First-principles data

An O atom (bonded to 2 In and 2 Zn; 3.46 Å from the defect) at interstitial H (charge -1; as a hydroxyl; nearest metals Ga at 2.4 Å, Zn at 2.5 Å, In at 3.1 Å, Ga at 3.4 Å and Zn at 3.6 Å) in amorphous InGaZnO4 of low density (5.53 g/cm³) was studied in HSE06 on r2SCAN geometries (remark: such values missed their lab check; a learned potential made the glass; metals trap two of the electrons, and in HSE06 such forms are almost never as stable as charge +1; includes a lasting rearrangement of the glass), where its quadrupole coupling C_Q of ¹⁷O equals 2.38 MHz.

An O atom (bonded to 1 In and 2 Ga; 3.97 Å from the defect) at interstitial H (charge +1; as a hydroxyl; nearest metals Ga at 2.4 Å, Zn at 2.6 Å, In at 2.6 Å, Ga at 2.7 Å and Zn at 2.9 Å) in amorphous In-Ga-Zn-O (In:Ga:Zn = 1:3:2) was studied in LAK on r2SCAN geometries (remark: such values missed their lab check; a learned potential made the glass), where its quadrupole coupling C_Q of ¹⁷O equals 4.32 MHz.